DFT results

In2C3N6 in P312, ion: Ag, by: interstitial, directions: 1 / a learned potential (on structures that it relaxed and DFT didn't) / MLIP migration barrier of interstitial Ag along the lowest-energy path: 2.20 eV